simple cubic Bi in Pm-3m was studied in optB88-vdW (remark: doubtful), where its mean Fermi velocity equals 16.53 10⁵ m/s.

Within LDA+U, Au2Gd in P6/mmm, hexagonal (under 3 GPa) (remark: doubtful) is found to have a mean Fermi velocity of 5.351 10⁵ m/s.

Within r2SCAN, L11 CuNi is found to have a mean Fermi velocity of 3.723 10⁵ m/s.

AlSn in P3m1 was studied in PBE (remark: doubtful), where its mean Fermi velocity equals 9.649 10⁵ m/s.

Within PBE, NaCl-type indium(III) phosphide (remark: doubtful) is found to have a mean Fermi velocity of 7.095 10⁵ m/s.

Within PBE, ZrHfN2 in P-6m2, hexagonal ((0001) plane strained biaxially by -1.6%) (remark: doubtful) is found to have a mean Fermi velocity of 4.978 10⁵ m/s.

Within r2SCAN, L10 CuAu in P4/mmm, tetragonal ((001) plane strained biaxially by +1%) (remark: doubtful) is found to have a mean Fermi velocity of 9.960 10⁵ m/s and an energy relative to the unstrained cell of 1.501 meV/atom.

Within PBE, hcp magnesium metal in P63/mmc, hexagonal (under 1.5 GPa) (remark: doubtful) is found to have a mean Fermi velocity of 9.176 10⁵ m/s.

SnAlCu2 in P-6m2, hexagonal (with the lattice vectors of Au2AlSn) was studied in LDA, where its mean Fermi velocity equals 10.43 10⁵ m/s.

Within PBE, Ni3Ti in Pm-3m, cubic (with the lattice vectors of FeNi3) is found to have a mean Fermi velocity of 2.705 10⁵ m/s and a largest spin moment on one atom of 0.000 μB.

Within PBE+D3(BJ), Hg2AsCl in P3m1, trigonal (remark: doubtful) is found to have a mean Fermi velocity of 3.517 10⁵ m/s.

Within PBE, CeCsO2 in P4/mmm, tetragonal (ε_[001] = -1%, uniaxial) is found to have a mean Fermi velocity of 0.919 10⁵ m/s, a largest spin moment on one atom of 0.471 μB, an energy relative to the unstrained cell of 0.366 meV/atom and a uniaxial stress, positive in tension of -0.305 GPa.

Within r2SCAN, SnIn2Li in Fm-3m, cubic (remark: doubtful) is found to have a mean Fermi velocity of 7.157 10⁵ m/s.

CoCuSnBi in P3m1 was studied in PBE (remark: doubtful), where its mean Fermi velocity equals 4.583 10⁵ m/s.

Within LAK, MoNbN2 in P4/mmm (remark: doubtful) is found to have a mean Fermi velocity of 5.509 10⁵ m/s.

Sn2GeC in P3m1, trigonal was studied in MS2, where its mean Fermi velocity equals 4.039 10⁵ m/s.

Within PBE+D3(BJ), PbTiCSn in Pmm2 (remark: doubtful) is found to have a mean Fermi velocity of 3.897 10⁵ m/s.

ZnSe (zinc(II) selenide) in Fm-3m, cubic was studied in SCAN, where its mean Fermi velocity equals 4.534 10⁵ m/s.

Within PBEsol, TaN (tantalum mononitride) in P63/mmc, hexagonal (with the lattice vectors of MoN) (remark: doubtful) is found to have a mean Fermi velocity of 5.056 10⁵ m/s.

B2 IrAl in Pm-3m was studied in AM05, where its mean Fermi velocity equals 4.574 10⁵ m/s.

Within LDA, TiHfSi2 in Cmmm, orthorhombic (remark: doubtful) is found to have a mean Fermi velocity of 4.032 10⁵ m/s.

layered lithium nickelate in R-3m, rhombohedral was studied in PBE, where its mean Fermi velocity equals 1.558 10⁵ m/s, its spin polarisation near the Fermi level equals 99.96 % and its largest spin moment on one atom equals 0.767 μB.

Within r2SCAN, NbTaC2 in P4/mmm, tetragonal (with the lattice vectors of TaNbN2) (remark: doubtful) is found to have a mean Fermi velocity of 9.296 10⁵ m/s.

Within PBE, RuTi in Pm-3m, cubic (with the lattice vectors of ZrRu) (remark: doubtful) is found to have a mean Fermi velocity of 4.975 10⁵ m/s.

Ge3Sn in P-6m2, hexagonal was studied in PBE (remark: doubtful), where its mean Fermi velocity equals 11.47 10⁵ m/s.

Within LDA, hcp titanium (ε_[1-100] = +0.5%, uniaxial) (remark: doubtful) is found to have a mean Fermi velocity of 2.541 10⁵ m/s.

NiCoW2 in P4/mmm, tetragonal was studied in PBE (remark: not the ground state; doubtful), where its mean Fermi velocity equals 2.833 10⁵ m/s.

FeMnW2 in P4/mmm, tetragonal (with the lattice vectors of V2MnFe) was studied in WC (remark: doubtful), where its mean Fermi velocity equals 2.908 10⁵ m/s.

Within PBE, Gd2SeP in R-3m is found to have a mean Fermi velocity of 4.154 10⁵ m/s and a largest spin moment on one atom of 6.910 μB.

L12 Ni3Fe (uniaxially strained by +1.5% along [001], zero transverse strain) was studied in WC (remark: doubtful), where its mean Fermi velocity equals 3.142 10⁵ m/s.

Within PBEsol, BiPtRhLi in F-43m, cubic (under 9 GPa) is found to have a mean Fermi velocity of 3.100 10⁵ m/s.

Within PBEsol, FeCoPtNi in Pmmm (-2% uniaxial strain along [010]) (remark: doubtful) is found to have a mean Fermi velocity of 3.388 10⁵ m/s.